Simulation summary

formula  space group  theory  remark  formation energy from the elements [eV atom⁻¹]
Sr2ScSbO6  C2/m  DFT-PBEsol  -  -2.78
As5P3  P1, triclinic  r2SCAN+D3(BJ)  -  0.04
Ti8CN  Fm-3m, cubic  vdW-DF-cx  -  -0.62
MgGeN2  I-42d, tetragonal  SevenNet-0 (machine-learned potential)  -  -0.61
potassium rubidium selenide KRbSe  F-43m, cubic  RPA@r2SCAN  -  -1.28
Ni3CuSn2 intermetallic  P6/mmm, hexagonal  DFT-r2SCAN  -  0.02
Mn3Pd intermetallic  Pm-3m, cubic  rMS-RPBEl  doubtful  0.22
Ta2GaC  R3m  PET-OMAD-S (machine-learned potential)  -  -0.57
AgInSn intermetallic  Amm2, orthorhombic  DFT-HSE06  doubtful: it includes the strain energy of another functional's geometry  0.04
Y3Pd2Ga intermetallic  P4/mmm, tetragonal  PET-OMat-S (machine-learned potential)  -  -0.80
NiAl4Si  P4/mmm  DFT (LDA)  -  -0.27
TaNb3C2P2  P3m1  DFT-r2SCAN  -  -0.91
Mg2ZnCd3S2Se4  P1, triclinic  PET-OMat-S+D3(BJ) (machine-learned potential)  -  -0.86
Ag2RhCu intermetallic  P4mm, tetragonal  DFT-PBEsol  -  0.15
NaBi2 intermetallic  Fd-3m, cubic  MACE-MPA-0 (machine-learned potential)  -  -0.12
In2Sc2Zr intermetallic  I4/mmm, tetragonal  DFT (LDA)  doubtful: it includes the strain energy of another functional's geometry  -0.17
Ti2CO  R3m, rhombohedral  DFT-r2SCAN  -  -1.94
BiSbOS2  P4/nmm, tetragonal  HSE06+D3(BJ)  -  -0.73
CaTa2O6  Imm2  DFT-PBEsol  -  -3.02
CaBiS2Br  C2/m, monoclinic  r2SCAN+rVV10  doubtful: it includes the strain energy of another functional's geometry  -1.51
SnPtS2Te2  P3m1, trigonal  DFT (LDA)  doubtful: it includes the strain energy of another functional's geometry  -0.37
YTiRuAg intermetallic  P4mm, tetragonal  DFT-PBEsol  -  -0.32
silver zinc indium selenide AgZn3InSe5  P1, triclinic  DFT-r2SCAN  -  -0.71
strontium calcium oxide Sr4CaO5  I4/m, tetragonal  DFT (LDA)  -  -3.10
LaPtZn  P-6m2  optB88-vdW  -  -0.90
TiFe3CoAu intermetallic  R3m, rhombohedral  MACE-MPA-0 (machine-learned potential)  -  -0.15
Ti4RhAu3 intermetallic  I4/mmm, tetragonal  DFT-r2SCAN  -  -0.46
TiSiC2  P-4m2, tetragonal  DFT-r2SCAN  -  -0.19
cesium lead antimonide Cs2PbSb2  Ibam, orthorhombic  vdW-DF-C09  -  -0.39
NaAg3Br3I  P4/mmm, tetragonal  DFT-HSE06  -  -0.77
magnesium cadmium telluride MgCd7Te8  P3m1, trigonal  DFT-r2SCAN  -  -0.62
LuCuOS  R-3m, rhombohedral  MACE-MPA-0 (machine-learned potential)  -  -2.14